r2SCAN run on α-alumina, Pt dopant on an Al site, net spin moment: 2 μB for charge -1, 1 μB for charge -2 (remark: one charge is never the lowest (negative U); such energies were too low in their lab check) finished: vertical electron photoionization energy of the defect in charge state -2 = 4.23 eV, vertical photoluminescence energy for hole capture at charge -2 = 2.92 eV, vertical hole photoionization energy of the defect in charge state -1 = 7.11 eV
r2SCAN run on 3C-silicon carbide, vacancy on the C sublattice, net spin moment: 0 μB for charge +2, 1 μB for charge +1 (remark: such energies were too low in their lab check) finished: vertical electron photoionization energy of the defect in charge state +1 = 0.97 eV, vertical photoluminescence energy for hole capture at charge +1 = 0.75 eV
HISS run on m-zirconia, Zn dopant on a Zr site, net spin moment: 2 μB for charge +2, 1 μB for charge +1 (remark: the same atoms are lower as another defect; one charge is never the lowest (negative U); the host also self-traps holes; such values missed their lab check) finished: vertical hole photoionization energy of the defect in charge state +2 = 2.78 eV
DD-r2SCAN run on hafnium oxide (HfO2) [Pca2_1], W dopant on a Hf site, net spin moment: 2 μB for charge -2, 1 μB for charge -3 (remark: one charge is never the lowest (negative U); such values missed their lab check) finished: vertical electron photoionization energy of the defect in charge state -3 = 2.55 eV, vertical photoluminescence energy for hole capture at charge -3 = 4.32 eV
r2SCAN run on cubic indium oxide, Mg dopant on an In site, In site type: 6 × O at mean 2.19 Å, spin polarization 2 μB at q = +1 and 1 μB at q = 0 (remark: the same atoms are lower as another defect; one charge would lose its carrier to a band; the host also self-traps holes; such energies were too low in their lab check) finished: vertical hole photoionization energy of the defect in charge state +1 = 0.24 eV
HSE06 run on rutile SnO2 [P42/mnm], Bi on Sn's site, net spin 0 μB at charge +1 and 1 μB at charge 0 (remark: such energies were too low in their lab check) finished: vertical electron photoionization energy of the defect in charge state 0 = 1.45 eV, vertical photoluminescence energy for hole capture at charge 0 = 1.41 eV
HISS run on tetragonal strontium titanate, W dopant on a Ti site, net spin moment: 0 μB for charge +2, 1 μB for charge +1 (remark: depends on the cell's size; may include a distortion of the host itself; such values missed their lab check) finished: vertical electron photoionization energy of the defect in charge state +1 = 1.44 eV, vertical photoluminescence energy for hole capture at charge +1 = 2.62 eV
HSE06 run on cubic yttrium oxide, Zr dopant on an Y site, on Y bonded to 6 O at 2.28 Å on average, magnetization 0 μB per cell at charge +1 and 1 μB per cell at charge 0, not the lowest-energy form at charge +1 (remark: such energies were too low in their lab check) finished: vertical electron photoionization energy of the defect in charge state 0 = 1.84 eV